Calculated properties

| Compound | Space group | System | Theory | Remark | Result | measured |
|---|---|---|---|---|---|---|
| WNbSe4 | P-3m1, #164 | - | r2SCAN+rVV10 | - | lattice constant a 3.381 Å; lattice constant c 26.07 Å | - |
| GaInSbP | R3m, #160 | - | DFT (PBE) | - | lattice constant a 4.310 Å; lattice constant c 21.01 Å; density 4.971 g/cm³; mean distance to the nearest neighbour 2.512 Å; mean distance from P to its 4 nearest neighbours 2.561 Å; mean distance from Sb to its 4 nearest neighbours 2.709 Å | - |
| TiNbCN | I-4m2 | - | DFT (PBEsol) | - | lattice constant a 4.340 Å; lattice constant c 8.698 Å | - |
| Zn2Hg3BeS6 | Cm, #8 | iodine dopant on a sulfur site (site 5 of 6), 8.33% I | r2SCAN meta-GGA | doubtful: two programs disagree under PBEsol | lattice constant a 20.70 Å | - |
| TiRhCoAl | P4mm | - | DFT (PBEsol) | - | lattice constant a 3.008 Å; lattice constant c 5.763 Å; density 7.539 g/cm³; mean distance to the nearest neighbour 2.539 Å; shortest distance between two atoms 2.508 Å | - |
| WMo3SeTe7 | P3m1 | P substituting for Te (site 5 of 7), 1 in 28 | r2SCAN+rVV10 | - | lattice constant a 3.505 Å; lattice constant c 27.97 Å; mean distance from the doped site to its 3 nearest neighbours 2.387 Å; change in volume per atom -0.789 % | - |
| Ga5In2P5As2 | Cm, #8 | sulfur dopant on an arsenic site (site 2 of 2), 1 in 6 | DFT (PBE) | - | lattice constant a 6.997 Å; lattice constant b 4.044 Å; lattice constant c 23.21 Å; mean distance from the doped site to its 4 nearest neighbours 2.505 Å; change in volume per atom 0.438 % | - |
| α-Si3N4 | P31c, #159 | - | DFT (PBE) | - | lattice constant a 7.814 Å; lattice constant c 5.664 Å | a = 7.8 Å (α, hexagonal) |
| CsOs2O6 | I41/amd | H substituting for O, 1 in 24 | r2SCAN meta-GGA | - | lattice constant a 7.170 Å; lattice constant c 10.13 Å; mean distance from the doped site to its 2 nearest neighbours 1.877 Å; change in volume per atom -0.378 % | - |
| GaLiS2 | I-42d, #122 | bromine dopant on a sulfur site, 1 in 16 | DFT (PBE) | - | lattice constant a 5.644 Å; lattice constant c 10.70 Å; mean distance from the doped site to its 4 nearest neighbours 2.623 Å; change in volume per atom 2.502 % | - |
| ZrHfBa2O6 | Fm-3m, #225 | vanadium dopant on a zirconium site, 14.3% V | DFT (PBE) | - | lattice constant a 8.389 Å; change in volume per atom -1.141 % | - |
| PtCuAl3 | P3m1 | under +2% of biaxial strain in the (0001) plane | DFT (PBE) | - | lattice constant a 4.325 Å; lattice constant c 5.036 Å | - |
| cubic SrCsCl3 | Pm-3m, #221 | - | r2SCAN meta-GGA | - | lattice constant a 5.669 Å; density 2.979 g/cm³; mean distance to the nearest neighbour 3.070 Å; mean distance from Sr to its 6 nearest neighbours 2.835 Å | - |
| CuY | Pm-3m, #221 | lanthanum dopant on an yttrium site, 12.5% La | DFT (PBEsol) | - | lattice constant a 3.442 Å; mean distance from the doped site to its 8 nearest neighbours 3.054 Å; change in volume per atom 1.622 % | - |
| AlN | - | - | r2SCAN meta-GGA | - | lattice constant a 3.105 Å; lattice constant c 4.975 Å; density 3.277 g/cm³; mean distance to the nearest neighbour 1.887 Å; mean distance from Al to its 4 nearest neighbours 1.890 Å | a = 3.112 Å (wurtzite, 300 K), density 3.25 g/cm³ (ceramic) |
| W2Mo2S7Se | P3m1 | P substituting for S (site 2 of 7), 1 in 28 | PBE+D3(BJ) | - | lattice constant a 3.172 Å; lattice constant c 24.16 Å; mean distance from the doped site to its 3 nearest neighbours 2.419 Å; change in volume per atom -0.459 % | - |
| TiSTe | P3m1, #156 | - | rVV10 | - | lattice constant a 3.622 Å; lattice constant c 6.310 Å; density 4.807 g/cm³; mean distance to the nearest neighbour 2.560 Å; mean spacing of the layers 6.310 Å | - |
| pilsenite (Bi4Te3) | R-3m | - | PBE+D3(BJ) | - | lattice constant a 4.447 Å; lattice constant c 41.50 Å | a = 4.43, c = 41.87 Å (laitakarite type) |
| Cu2O | Pn-3m, #224 | nitrogen dopant on an oxygen site, 1 in 8 | DFT (PBEsol) | - | lattice constant a 4.225 Å; mean distance from the doped site to its 4 nearest neighbours 1.792 Å; change in volume per atom -0.443 % | - |
| zinc blende ZnS | - | - | DFT (PBE) | - | lattice constant a 5.434 Å | a = 5.42 Å (β) |
| AlGa2ScO6 | Cm, #8 | - | DFT (PBE) | - | lattice constant a 11.35 Å; lattice constant b 3.061 Å; lattice constant c 6.446 Å | - |
| L10 NiCo | - | - | DFT (PBEsol) | - | lattice constant a 2.422 Å; lattice constant c 3.535 Å; density 9.418 g/cm³; mean distance to the nearest neighbour 2.422 Å; shortest distance between two atoms 2.422 Å | - |
| Ta2Si | Ibam, #72 | under -1% of biaxial strain in the (100) plane | DFT-LDA | - | lattice constant a 6.032 Å; lattice constant b 6.152 Å; lattice constant c 4.959 Å | - |
| Hf2MoSiC4 | P3m1 | Ti substituting for Hf (site 1 of 2), 1 in 8 | DFT (PBEsol) | - | lattice constant a 3.461 Å; lattice constant c 10.18 Å; mean distance from the doped site to its 4 nearest neighbours 2.003 Å; change in volume per atom -2.261 % | - |